Compound & Space group & System & Functional & Remark & Result & measured \\
\hline
Sn$_{3}$CSi$_{12}$ & #156 & - & PET-OMat-S (machine-learned potential) & - & shear modulus (Hill average) 44.43 GPa; Young's modulus (Hill average) 112.1 GPa; elastic constant C11 138.3 GPa; elastic constant C12 57.02 GPa; elastic constant C13 36.71 GPa; elastic constant C33 167.6 GPa & - \\
ordered GaSe$_{0.5}$S$_{0.5}$ & - & neutral gallium vacancy (next to 1 Ga and 3 Se) in a sheet, 36-atom supercell, referenced to the pure elements & SevenNet-l3i5 (machine-learned potential) & - & formation energy 2.04 eV & - \\
SnS$_{2}$ (tin(IV) sulfide) & #227 & (001) surface plane, film 7.8 angstroms in thickness & PBEsol & - & surface energy 0.38 J/m² & - \\
face-centered cubic platinum & - & palladium substitutional, 1 in every 27 substituted & PBEsol & - & density of states within about 0.4 eV of the Fermi level 1.510 states/eV per atom & - \\
ScAlN2 & P3m1 & O substituting for N (site 2 of 6), 1 in 18 & rSCAN & - & calculated widest gap near the Fermi level 3.459 eV; calculated gap between filled and empty levels 0.000 eV & - \\
Sb$_{2}$S$_{3}$ (antimony(III) sulfide) & #166 & ultrathin sheet, 3-layer slab & HSEsol & - & electron affinity 5.14 eV & - \\
CoFe$_{3}$Al & #8 & - & EAM (force field) & - & volume 12.2 Å³ per atom & - \\
Ga$_{3}$PAs$_{2}$(100) surface & #44 & film 7.9 angstroms in thickness & PBEsol & - & surface energy 0.74 J/m² & - \\
HfO2 & P42/nmc & - & r2SCAN & - & calculated band gap 5.10 eV & HfO2 (monoclinic, P21/c): band gap = 5.7 eV \\
Sn$_{2}$Ag$_{3}$Zr$_{3}$ & #99 & - & PET-OMat-S (machine-learned potential) & - & bulk modulus 90 GPa & - \\
ordered Ga$_{0.25}$Al$_{0.75}$Sb(11$\bar{2}$0) surface & #160 & film 11.0 angstroms in thickness & PBE & - & mean distance to the nearest neighbour 2.682 Å; distance between the film's outermost nuclei 9.346 Å; shortest distance between two atoms 2.659 Å & - \\
FeLiP & #129 & substitutional copper on the iron site, 1 in every 8 substituted & SCAN & - & density of states within about 0.4 eV of the Fermi level 0.362 states/eV per atom & - \\
W$_{2}$S$_{5}$O & #139 & - & revTPSS & doubtful: it includes the strain energy of another functional's geometry & energy of mixing from WO3 and WS3 in the Pm-3m structure 43.45 meV/atom & - \\
ordered Ga$_{1.5}$Al$_{0.5}$O$_{3}$ & #8 & neutral oxygen vacancy (site 4 of 6), supercell size: 30 atoms & PBE & - & largest shift of a host atom 0.165 Å & - \\
AlNaSi(100) surface & #129 & film 8.2 angstroms in thickness & PBEsol & - & mean distance to the nearest neighbour 2.688 Å; distance between the film's outermost nuclei 6.182 Å; shortest distance between two atoms 2.433 Å & - \\
Al$_{3}$PAs$_{2}$ & #119 & neutral aluminum interstitial, 30-atom supercell, referenced to the pure elements & MS2 & doubtful: it includes the strain energy of another functional's geometry & formation energy 4.14 eV & - \\
BeSnP2 & - & (110) film, about 10 Å thick (on the ordered crystal's own axes) & HSE06@PBE & - & calculated band gap 1.05 eV & - \\
TiW2CN2 & P-6m2 & (11-20) surface, 8.6 Å film & PBE & doubtful: it includes the strain energy of another functional's geometry & surface energy 3.27 J/m² & - \\
theta-aluminium oxide(100) surface & - & film 11.6 angstroms in thickness & r2SCAN & - & mean distance to the nearest neighbour 1.783 Å; distance between the film's outermost nuclei 9.603 Å; shortest distance between two atoms 1.747 Å & - \\
Nb$_{2}$ZrN$_{3}$ & #38 & - & SCAN & - & density of states within about 0.4 eV of the Fermi level 0.377 states/eV per atom & - \\
Ta$_{2}$HfC$_{3}$(010) surface & #71 & film 4.5 angstroms in thickness & r2SCAN & - & density of states within about 0.2 eV of the Fermi level 0.384 states/eV per atom & - \\
W$_{2}$Ti(100) surface & #12 & film 3.9 angstroms in thickness & r2SCAN & - & work function 3.86 eV & - \\
Al$_{2}$NiCo & #51 & - & PET-OMat-S (machine-learned potential) & - & bulk modulus 165 GPa & - \\
WSSe & #8 & - & MACE-MPA-0+D3(BJ) (machine-learned potential) & - & volume 19.0 Å³ per atom & - \\
ordered Zn$_{0.5}$Hg$_{0.5}$S & #8 & - & Stillinger-Weber (force field) & - & volume 22.3 Å³ per atom & - \\
PdNiPt$_{6}$Si$_{8}$ & #6 & - & MACE-MPA-0 (machine-learned potential) & - & shear modulus (Hill average) 67.38 GPa; Young's modulus (Hill average) 179.7 GPa; highest zone-centre vibration of the computed cell 395.5 cm⁻¹; energy of mixing from Pt3NiSi4 and Pt3PdSi4 in the Pmc21 structure 1.770 meV/atom; Poisson's ratio (Hill average) 0.334; longitudinal speed of sound in a polycrystal 4.964 km/s & - \\
ordered WSe$_{1.5}$Te$_{0.5}$ & #12 & - & PET-MAD-S 1.6+D3(BJ) (machine-learned potential) & - & volume 21.9 Å³ per atom & - \\
PbZnSSe & P63mc & (10-10) surface, 10.2 Å film & LDA & doubtful: it includes the strain energy of another functional's geometry & surface energy 0.34 J/m² & - \\
Mo$_{2}$W(001) surface & #69 & film 6.7 angstroms in thickness & rev-vdW-DF2 & - & calculated band gap 0.00 eV & - \\
AlTiC$_{2}$ & #166 & neutral titanium vacancy, supercell size: 28 atoms & PBE & - & density of states within about 0.4 eV of the Fermi level 0.513 states/eV per atom & - \\
SiO$_{2}$ (silicon dioxide) & #1 & neutral oxygen vacancy (site 3 of 8), supercell size: 24 atoms & HSE06@PBE & - & calculated widest gap near the Fermi level 6.537 eV; calculated gap between filled and empty levels 6.537 eV & undoped SiO2 (quartz, P3121): band gap = 9.0 eV (approximate) \\
rock-salt lead(II) telluride(001) surface & - & film 19.7 angstroms in thickness & HSE06 & - & calculated smallest direct gap 1.547 eV & bulk PbTe (rocksalt, Fm-3m): smallest direct gap = 0.32 eV (300 K, direct) \\